DFT results

β-Si3N4 (0001) surface without adsorbates, N atom (bonded to 2 C and Ta, and to Si of the surface; N-C 1.49 to 1.50 Å, N-Ta 2.38 Å, N-surface Si 1.85 Å) of intact adsorbed Ta(NMe2)5, adsorbed at a surface density of 0.67 × 10¹⁴ per cm²
functional: r2SCAN ΔSCF on r2SCAN+rVV10 geometries
remark: not checked against measurements; the surface is metastable, as it has a lower form; at best metastable, as a reacted form is lower
N 1s binding energy shift with respect to N bonded to 2 C and Ta in gaseous pentakis(dimethylamido)tantalum, average of 5 such atoms: 2.01 eV
initial-state term of the N 1s BE shift, ref. N bonded to 2 C and Ta in gaseous Ta(NMe2)5 (average of 5 such atoms): 3.05 eV
screening part of the nitrogen 1s chemical shift, ref. N bound to 2 C and Ta in gaseous PDMAT, averaged over 5 such atoms: -1.04 eV

hydroxylated monoclinic HfO2(-111), with 2.3 terminal OH and 2.3 bridging OH per nm², O atom (in C4H11O3Si; bonded to C and Si, and to Hf of the surface; one of 2 alike) of the adsorbed product of the step O-Si(OEt)3* + H2O → O-Si(OH)(OEt)2* + EtOH (earlier: Si(OEt)4 binds at O-H and loses OEt as EtOH), coverage 0.76 per nm²
functional: r2SCAN on r2SCAN+rVV10 geometries
remark: the product may have lower forms
ground-state Bader charge of O: -1.37 e
Bader charge of O with the core hole (hole charge included): -0.80 e
Bader electrons gained by the adsorbate upon core-hole creation (overestimates the charge transfer): 0.19
range of initial-state O 1s core-level shifts among like atoms (max − min): 0.24 eV